Computed values

FeNb₂S₆, neutral Fe_Nb in a sheet, 27-atom simulation cell, with respect to the elemental phases / DFT (PBEsol) / formation energy: 3.20 eV
Co7Ni (Fm-3m) / PET-OMat-S (machine-learned potential) / shear modulus (Hill average): 97.43 GPa / Young's modulus (Hill average): 245.5 GPa / elastic constant C11: 241.7 GPa / elastic constant C12: 134.7 GPa / elastic constant C44: 145.4 GPa / highest zone-centre vibration of the computed cell: 264.4 cm⁻¹
ordered In₀.₅Ga₀.₅P (No. 166), Cd_In, sublattice concentration 1/8 / B3PW91 / calculated widest gap near the Fermi level: 0.316 eV / calculated gap between filled and empty levels: 0.000 eV [observed: In0.5Ga0.5P (phase not stated): band gap = 1.83 eV (p-type layer in tandem cell)]
In2Sb2SeTe5 (Cm), neutral Te vacancy (site 3 of 5), 30-atom cell, from the pure elements / rVV10 / formation energy: 1.35 eV
MgCuP (No. 186) / PET-MAD-S 1.6 (machine-learned potential) / formation energy: -0.46 eV per atom
Hf₃Rh₂NiGa₃ (No. 189) / PET-OMat-S (machine-learned potential) / shear modulus (Hill average): 63.39 GPa / Young's modulus (Hill average): 166.2 GPa / elastic constant C11: 223.4 GPa / elastic constant C12: 94.47 GPa / elastic constant C13: 125.2 GPa / elastic constant C33: 181.2 GPa
ordered Hf₀.₈Zr₀.₂S₀.₈Se₁.₂, nanosheet / DFT (r2SCAN) / ionization potential: 6.12 eV
Cs2ZnSbH (P21/m) / DFT (PBEsol) (remark: doubtful) / mean electron effective mass: 0.76 electron masses
Ti₂Ag (No. 139) / PET-MAD-S 1.6 (machine-learned potential) / volume: 17.1 Å³ per atom
BiSbSeTe₂ (No. 160), nanosheet, thickness 1 layer / PBEsol+D3(BJ) (remark: doubtful) / electron affinity: 5.00 eV
LiNbIrAl (No. 216) / hybrid DFT (HSE06) / calculated smallest direct gap: 1.519 eV
Zr₄PtCu (No. 123), (110) slab, film 4.6 angstroms in thickness / optB88-vdW / density of states within about 0.2 eV of the Fermi level: 1.288 states/eV per atom
Fe₄CoB₂Si (No. 69) / PBEsol+DMFT / largest lasting moment of a d shell in the paramagnet: 0.962 μB / largest instantaneous moment of a d shell: 1.943 μB
Ni₇Cu₅ (No. 25) / MACE-MPA-0 (machine-learned potential) / volume: 11.3 Å³ per atom
K₂NaScF₆ (No. 87), (100) slab, film 11.9 angstroms in thickness / hybrid DFT (HSE06) / calculated band gap: 6.84 eV
MgCd₂STe₂ (No. 156), (112̄0) slab, film 11.0 angstroms in thickness / hybrid DFT (HSE06) / calculated smallest direct gap: 2.318 eV